Simulation summary

| formula | system | theory | remark | result |
|---|---|---|---|---|
| θ-CuAl$_{2}$ (101)[010] symmetric tilt grain boundary with Cl replacing Cu | 4.34 solute atoms/nm² | LAK + Landauer transport | the same calculation in r2SCAN missed its lab check on pure metals' clean boundaries; a lower structure of the clean boundary exists; the solute changed the boundary's structure | solute-induced increase in specific grain boundary resistance 0.307 fΩ m²; specific resistance 0.984 fΩ m²; average electron reflection coefficient 48.5 %; ballistic Landauer conductance per unit area 0.4929 ×10¹⁵ S/m² |
| Ni solute at the bcc W Σ7 (321)[-111] STGB | taking the place of tungsten atoms, 5.32 solute atoms per square nanometre | PBEsol with spin–orbit coupling + Landauer transport | the same calculation in r2SCAN missed its lab check on pure metals' clean boundaries; the solute changed the boundary's structure; may not be converged | solute-induced increase in specific grain boundary resistance 0.32 fΩ m²; specific resistance 1.60 fΩ m²; average electron reflection coefficient 55.4 %; ballistic Landauer conductance per unit area 0.3457 ×10¹⁵ S/m² |
| O_i at the Σ3 (112)[1-10] STGB in CsCl-type NiAl | 2.49 solute atoms/nm² | LAK + Landauer transport | the same calculation in r2SCAN missed its lab check on pure metals' clean boundaries | solute-induced increase in specific grain boundary resistance 0.277 fΩ m²; specific resistance 0.583 fΩ m²; average electron reflection coefficient 37.8 %; ballistic Landauer conductance per unit area 0.6494 ×10¹⁵ S/m² |
| F at the asymmetric 35.4° grain boundary (1 -4 1)/(-11 -4 5) (Σ27) in L12 Al3Sc | putative ground state, 1.88 solutes/nm² | PBEsol + Landauer transport | the same calculation in r2SCAN missed its lab check on pure metals' clean boundaries; the solute changed the boundary's structure | solute-induced increase in specific grain boundary resistance 0.187 fΩ m²; specific resistance 1.93 fΩ m²; ⟨R⟩ for electrons impinging from the (1 -4 1) grain 53.0 %; ⟨R⟩ for electrons impinging from the (-11 -4 5) grain 52.1 %; ballistic Landauer conductance per unit area 0.2722 ×10¹⁵ S/m² |
| chlorine at a Σ7 (321)[-111] symmetrical tilt grain boundary in face-centered cubic iridium | taking the place of iridium atoms, 1.21 solute atoms per square nanometre | PBEsol + Landauer transport | the same calculation in r2SCAN missed its lab check on pure metals' clean boundaries; may not be converged | solute-induced increase in specific grain boundary resistance 0.006 fΩ m²; specific resistance 0.729 fΩ m²; average electron reflection coefficient 59.6 %; ballistic Landauer conductance per unit area 0.8164 ×10¹⁵ S/m² |
| Ta at the Σ3 symmetric tilt GB (coherent twin, plane (112), axis [1-10]) in bcc Mo | taking the place of molybdenum atoms, 8.22 solute atoms per square nanometre | PBEsol + Landauer transport | the same calculation in r2SCAN missed its lab check on pure metals' clean boundaries; the solute hardly binds there; the solute's site lies off the boundary plane; may not be converged | solute-induced increase in specific grain boundary resistance 0.232 fΩ m²; specific resistance 0.881 fΩ m²; average electron reflection coefficient 52.2 %; ballistic Landauer conductance per unit area 0.5927 ×10¹⁵ S/m² |
| Co substituting for Ru at the Σ3 (111)[1-10] symmetric tilt grain boundary in CsCl-type RuAl | 3.24 solute atoms per nm² | r2SCAN + Landauer transport | this method missed its lab check on pure metals' clean boundaries; the functionals differ widely on the added resistance; what a magnetic solute adds depends strongly on the functional; the functionals differ on the solute's moment; may not be converged | solute-induced increase in specific grain boundary resistance 0.070 fΩ m²; specific resistance 1.58 fΩ m²; average electron reflection coefficient 68.6 %; ballistic Landauer conductance per unit area 0.4352 ×10¹⁵ S/m² |
| Cu impurity at the fcc Rh Σ9 (221)[1-10] symmetric tilt GB | taking the place of rhodium atoms, 4.62 solute atoms per square nanometre | LAK + Landauer transport | the same calculation in r2SCAN missed its lab check on pure metals' clean boundaries; may not be converged | solute-induced increase in specific grain boundary resistance 0.171 fΩ m²; specific resistance 0.568 fΩ m²; average electron reflection coefficient 56.4 %; ballistic Landauer conductance per unit area 0.9933 ×10¹⁵ S/m² |
| substitutional Si on Ti sites at the (101) twin boundary in C54 TiSi$_{2}$ | areal solute density 2.49 atoms/nm², lattice parameters ordered a < b < c | PBEsol + Landauer transport | the same calculation in r2SCAN missed its lab check on pure metals' clean boundaries; may not be converged | solute-induced increase in specific grain boundary resistance 0.354 fΩ m²; specific resistance 1.32 fΩ m²; average electron reflection coefficient 46.0 %; ballistic Landauer conductance per unit area 0.3474 ×10¹⁵ S/m² |
| substitutional C on Si sites at the Σ11 (113)[1-10] STGB in fluorite CoSi$_{2}$ | 2.13 solute atoms/nm² | LAK + Landauer transport | the same calculation in r2SCAN missed its lab check on pure metals' clean boundaries | solute-induced increase in specific grain boundary resistance 0.13 fΩ m²; specific resistance 2.18 fΩ m²; average electron reflection coefficient 63.4 %; ballistic Landauer conductance per unit area 0.2911 ×10¹⁵ S/m² |
| Ti at the Σ11 (113)[1-10] symmetric tilt grain boundary in fcc Cu | substituting for Cu, 4.72 solute atoms per nm² | PBEsol + Landauer transport | the same calculation in r2SCAN missed its lab check on pure metals' clean boundaries; may not be converged | solute-induced increase in specific grain boundary resistance 0.691 fΩ m²; specific resistance 0.756 fΩ m²; average electron reflection coefficient 46.2 %; ballistic Landauer conductance per unit area 0.6114 ×10¹⁵ S/m² |
| C at the asymmetric 22° grain boundary (10 -9 -1 7)/(5 -11 6 7) in hcp Ru | lowest arrangement found, 6.75 solute atoms per nm² | PBEsol + Landauer transport | the same calculation in r2SCAN missed its lab check on pure metals' clean boundaries | solute-induced increase in specific grain boundary resistance 0.092 fΩ m²; specific resistance 0.759 fΩ m²; ⟨R⟩ for electrons impinging from the (10 -9 -1 7) grain 54.0 %; ⟨R⟩ for electrons impinging from the (5 -11 6 7) grain 55.1 %; ballistic Landauer conductance per unit area 0.7183 ×10¹⁵ S/m² |
| interstitial O at the (112)[1-10] symmetric tilt grain boundary in C11b MoSi2 | 1.22 solute atoms/nm² | r2SCAN + Landauer transport | this method missed its lab check on pure metals' clean boundaries; may not be converged; sensitive to the cell, as the crystal has few channels | solute-induced increase in specific grain boundary resistance 10.2 fΩ m²; specific resistance 25.1 fΩ m²; average electron reflection coefficient 76.5 %; ballistic Landauer conductance per unit area 0.03052 ×10¹⁵ S/m² |
| twinned bicrystal of MnP-type NiSi with nitrogen in the interstices of its (101) twin boundary | 0.99 solute atoms/nm² | r2SCAN + Landauer transport | this method missed its lab check on pure metals' clean boundaries; a lower structure may exist; may not be converged | solute-induced increase in specific grain boundary resistance 0.59 fΩ m²; specific resistance 2.27 fΩ m²; average electron reflection coefficient 58.6 %; ballistic Landauer conductance per unit area 0.2583 ×10¹⁵ S/m² |